DFT results

## LuFe$_{2}$GeC (Cmcm, #63)
r2SCAN meta-GGA results
largest local moment: 1.90 μB
saturation magnetization: 0.00 T
absolute value of the spin polarization at E$_{F}$: 0.00 %
ferromagnetic stabilization energy relative to the lowest competing magnetic order: -165 meV per magnetic atom

## RbCo$_{5}$Ti$_{5}$F$_{36}$ (P$\bar{1}$, #2)
r2SCAN+U results
largest local moment: 3.13 μB
saturation magnetization: 0.00 T
ferromagnetic stabilization energy relative to the lowest competing magnetic order: -46 meV per magnetic atom

## Co$_{2}$InAlO$_{6}$ (P$\bar{1}$, #2)
r2SCAN+U results
largest local moment: 2.82 μB
saturation magnetization: 0.00 T
ferromagnetic stabilization energy relative to the lowest competing magnetic order: -31.4 meV per magnetic atom

## LaFeGa$_{6}$ (P4/mmm, #123)
r2SCAN meta-GGA results
largest local moment: 2.30 μB
saturation magnetization: 0.00 T
absolute value of the spin polarization at E$_{F}$: 0.00 %
ferromagnetic stabilization energy relative to the lowest competing magnetic order: -31 meV per magnetic atom

## Ti$_{2}$CuBe$_{3}$ (P6$_{3}$/mmc, #194)
r2SCAN meta-GGA results
largest local moment: 0.95 μB
saturation magnetization: 0.44 T
absolute value of the spin polarization at E$_{F}$: 12 %
ferromagnetic stabilization energy relative to the lowest competing magnetic order: 74 meV per magnetic atom
observed: TiBe1.5Cu0.5 (alloy, Fd-3m): saturation moment per atom 0.08 μB (from spontaneous magnetization)

## Dy2Mn3Co7 (P-3m1)
r2SCAN meta-GGA results
remark: 4f moments left out
largest local moment: 3.86 μB
saturation magnetization: 1.52 T
absolute value of the spin polarization at E$_{F}$: 25 %
ferromagnetic stabilization energy relative to the lowest competing magnetic order: 78 meV per magnetic atom

## BaFeNiP2 (I-4m2)
r2SCAN meta-GGA results
largest local moment: 2.31 μB
saturation magnetization: 0.00 T
absolute value of the spin polarization at E$_{F}$: 0.00 %
ferromagnetic stabilization energy relative to the lowest competing magnetic order: -216 meV per magnetic atom

## Y$_{4}$Mn$_{3}$Co$_{3}$Al$_{2}$ (C2/m, #12)
r2SCAN meta-GGA results
largest local moment: 3.60 μB
saturation magnetization: 0.05 T
absolute value of the spin polarization at E$_{F}$: 15 %
ferromagnetic stabilization energy relative to the lowest competing magnetic order: -97 meV per magnetic atom

## TiBi$_{2}$ (I4/mcm, #140)
r2SCAN+rVV10 results
largest local moment: 0.73 μB
saturation magnetization: 0.00 T
absolute value of the spin polarization at E$_{F}$: 0.00 %
ferromagnetic stabilization energy relative to the lowest competing magnetic order: -17.7 meV per magnetic atom

## CaReSiO5 (C2/c)
r2SCAN meta-GGA results
largest local moment: 1.22 μB
saturation magnetization: 0.00 T
ferromagnetic stabilization energy relative to the lowest competing magnetic order: -220 meV per magnetic atom

## La$_{10}$ThCoNiSb$_{11}$ (P1, #1)
r2SCAN meta-GGA results
remark: the magnetic order is undecided
largest local moment: 1.23 μB
saturation magnetization: 0.01 T
absolute value of the spin polarization at E$_{F}$: 10 %
ferromagnetic stabilization energy relative to the lowest competing magnetic order: 0.0 meV per magnetic atom

## Ni$_{3}$Mo$_{8}$N$_{12}$ (P312, #149)
r2SCAN meta-GGA results
remark: the magnetic order is undecided
largest local moment: 1.30 μB
saturation magnetization: 0.05 T
absolute value of the spin polarization at E$_{F}$: 29 %
ferromagnetic stabilization energy relative to the lowest competing magnetic order: -15 meV per magnetic atom

## Li$_{2}$Cu$_{2}$O$_{3}$ (C2/c, #15)
r2SCAN meta-GGA results
largest local moment: 0.58 μB
saturation magnetization: 0.00 T
ferromagnetic stabilization energy relative to the lowest competing magnetic order: -61 meV per magnetic atom

## Sm$_{4}$EuNi$_{3}$C (P2$_{1}$/m, #11)
r2SCAN meta-GGA results
remark: 4f moments left out; the magnetic order is undecided
largest local moment: 6.76 μB
saturation magnetization: 0.00 T
absolute value of the spin polarization at E$_{F}$: 0.00 %
ferromagnetic stabilization energy relative to the lowest competing magnetic order: -1 meV per magnetic atom

## Cr$_{2}$CoGa (Pmma, #51)
r2SCAN meta-GGA results
remark: the magnetic order is undecided
largest local moment: 2.50 μB
saturation magnetization: 0.00 T
absolute value of the spin polarization at E$_{F}$: 0.00 %
observed: Cr2CoGa (phase not stated): saturation magnetisation 0.0528 T (possibly incomplete atomic order)

## LiFeGa$_{4}$O$_{8}$ (P2/m, #10)
r2SCAN+U results
largest local moment: 3.92 μB
saturation magnetization: 0.00 T
ferromagnetic stabilization energy relative to the lowest competing magnetic order: -144.4 meV per magnetic atom